tetragonal CsO2 (I4/mmm) by optB86b-vdW -> density of electronic states g(E) within roughly 0.2 eV on either side of the Fermi level 2.234 states/eV per atom, average Fermi velocity 0.846 10⁵ m/s
SnFe3 (P6_3/mmc) by LDA -> density of electronic states g(E) within roughly 0.2 eV on either side of the Fermi level 0.788 states/eV per atom, spin polarization around the Fermi energy -31.62 %, maximum site-projected spin moment 2.073 Bohr magnetons; vs experimental value: ordered moment = 2.27 μB (D0_19, for Fe, 77 K)
PdNb2S6 (C2/m) by r²SCAN -> density of electronic states g(E) within roughly 0.2 eV on either side of the Fermi level 0.151 states/eV per atom
In4CuAg(100) slab (I422), d_slab = 6.8 Å by revPBE -> density of electronic states g(E) within roughly 0.2 eV on either side of the Fermi level 0.385 states/eV per atom